GeBi2Te4, neutral vacancy on the Bi sublattice (site 2 of 2) in a sheet, supercell of 28 atoms at an in-plane biaxial strain of +1%; DFT-PBE (remark: doubtful); WF: 5.13 eV
VHfSe4 (No. 10), freestanding sheet, 2 ML; r2SCAN+rVV10; WF: 5.72 eV
PtTiSe3Te, freestanding sheet; DFT-PBE; WF: 4.42 eV
Na4IrO4 (I4/m), (001) surface, 4.7 Å film; DFT-PBE; WF: 3.07 eV
SnPd2Ge (No. 31), (100) slab, t_film = 5.4 Å; r2SCAN+rVV10; WF: 4.42 eV
FeB-type TiSi, (100) slab, t_film = 12.9 Å; DFT-PBE; WF: 2.63 eV
Pd2GeSi (No. 31), (100) slab, t_film = 5.2 Å; DFT-PBEsol; WF: 4.59 eV
Nb2C (Pnma), (100) surface, 21.7 Å film; DFT-PBEsol; WF: 3.34 eV
BaSi, (100) film, about 7 Å thick, with Sr for the outermost Ba; DFT-PBEsol; WF: 3.40 eV
SnP3 (No. 166), (10-11) slab, t_film = 5.4 Å; DFT-PBEsol; WF: 4.09 eV
MoTa (No. 65), (100) slab, t_film = 9.6 Å; DFT-PBE; WF: 3.89 eV
SnSeTe, freestanding sheet; PBE+D3(BJ); WF: 5.12 eV
Zn, (10-10) film, about 12 Å thick; DFT (LDA); WF: 4.56 eV
Ni2AsI, film, in (11-20) orientation,, thickness: approx. 8 Å, indexing: ordered cell, substitution: Cl for outermost I; DFT-PBE; WF: 5.23 eV
NiCoSi2 (No. 25), (110) slab, t_film = 4.3 Å; DFT-PBEsol; WF: 5.00 eV
Sb3GaSe4Te2 (No. 8), freestanding sheet, 2 ML; rev-vdW-DF2 (remark: doubtful); WF: 4.98 eV
ZrTiGe2Si2 (C2), (100) surface, 4.4 Å film; DFT-r2SCAN; WF: 4.15 eV
CoTiSi (No. 189), (10-10) slab, t_film = 20.6 Å; DFT-PBEsol; WF: 3.98 eV
NbAs (No. 109), (110) slab, t_film = 3.6 Å; DFT-PBEsol; WF: 4.35 eV
lautite (CuAsS) (No. 62), (001) slab, t_film = 8.0 Å; DFT-PBEsol; WF: 4.91 eV
In3La (No. 221), (111) slab, t_film = 10.9 Å; DFT-PBEsol; WF: 3.58 eV
TaTiSi4 (No. 12), (110) slab, t_film = 3.4 Å; DFT-PBE; WF: 3.91 eV
hcp Pd (P63/mmc), (10-10) surface, 14.1 Å film; DFT-PBE; WF: 5.20 eV [experimental value: Pd (Fm-3m): work function = 5 eV (polycrystal, preferred literature value)]
wilkmanite (Ni3Se4) (No. 12), (001) slab, t_film = 5.3 Å; DFT-PBE; WF: 5.12 eV
Nb2Ta2C3 (No. 160), (11-20) slab, t_film = 6.2 Å; DFT-PBEsol; WF: 3.92 eV
Sb2Te3, neutral Sb-on-Te antisite (3-fold site) in a sheet, supercell of 45 atoms at an in-plane biaxial strain of -2%; RPBE; WF: 4.79 eV
Au, (110) film, about 13 Å thick, with Pt for the outermost Au; DFT-r2SCAN; WF: 5.09 eV
Sn4TiS10, Cl-on-S substitution (site 1 of 5) in a sheet, with 10% chlorine; DFT-PBE; WF: 5.36 eV
C54 TiSi2, (010) slab, t_film = 6.1 Å; DFT-PBE; WF: 4.68 eV [experimental value: TiSi2 (Fddd): work function = 4 eV]
epsilon-SnAg3 (No. 59), (100) slab, t_film = 9.6 Å; DFT-r2SCAN; WF: 4.45 eV
TiO2, (100) film, about 14 Å thick, with Se for the outermost O; DFT (LDA); WF: 5.61 eV
Sb4Se3Te3, Cl-on-Se substitution (6-fold site) in a sheet, 1 of 6 replaced; DFT-PBEsol (remark: doubtful); WF: 4.27 eV